DFT results

clean Mo(110), MoO2Cl2 adsorbed on a full inhibitor layer of butanoic acid (bound by nPrCOOH → C4H7O* + O* + ½ H2; 3.9 per nm²), 1.54 nm² supercell by r²SCAN+rVV10 (remark: it binds more strongly between the inhibitors; the inhibitors move aside, over an unknown barrier) => d_min(O_molecule–Mo_surface) 1.99 Å, shortest Mo–O distance between the molecule and an inhibitor (Mo in the molecule, O in the inhibitor) 2.18 Å, z-position of the precursor Mo relative to the top heavy atom of the undisturbed layer -2.0 Å, net QTAIM (Bader) charge of the adsorbed species -0.66 e